Calculated properties

| formula | space group | system | method | result |
|---|---|---|---|---|
| ordered MgSe0.5Te0.5 | Cm | point defect As_Se (site 2 of 2), 1/12 substitution | HSE06 hybrid DFT | length of lattice vector a 14.62 Å; lattice parameter b 4.419 Å; lattice parameter c 7.543 Å; mean dopant–neighbour distance over the 4 closest atoms 2.649 Å; volume change per atom 0.246 % |
| Li2SrAg2P2 | R-3m | point defect S_P, 1/8 substitution | r2SCAN meta-GGA | length of lattice vector a 4.356 Å; lattice parameter c 23.59 Å; mean dopant–neighbour distance over the 10 closest atoms 2.903 Å; volume change per atom -0.310 % |
| cubic cadmium selenide | F-43m | point defect Hg_Cd, 1/16 substitution | r2SCAN meta-GGA | length of lattice vector a 6.137 Å; mean dopant–neighbour distance over the 4 closest atoms 2.678 Å; volume change per atom 0.168 % |
| Sn3Ge5SeTe7 | P1 | - | GGA-PBEsol | length of lattice vector a 4.234 Å; lattice parameter b 7.478 Å; lattice parameter c 14.07 Å |
| Co2Si (dicobalt silicide) | Pnma | point defect Fe_Si, 25% Fe substitution | GGA-PBEsol | length of lattice vector a 4.790 Å; lattice parameter b 3.684 Å; lattice parameter c 7.028 Å; mean dopant–neighbour distance over the 10 closest atoms 2.400 Å; volume change per atom 0.819 % |
| Sr2MgAu4In3 | C222 | point defect Cd_Au (site 1 of 3), 1/12 substitution | r2SCAN meta-GGA | length of lattice vector a 6.649 Å; lattice parameter b 6.599 Å; lattice parameter c 11.35 Å; mean dopant–neighbour distance over the 4 closest atoms 2.849 Å; volume change per atom 0.322 % |
| Hf4Zr4CN7 | Cm | - | r2SCAN meta-GGA | length of lattice vector a 5.598 Å; lattice parameter b 3.232 Å; lattice parameter c 21.24 Å |
| LiAgGa2S4 | I-4 | - | r2SCAN meta-GGA | length of lattice vector a 5.665 Å; lattice parameter c 10.34 Å |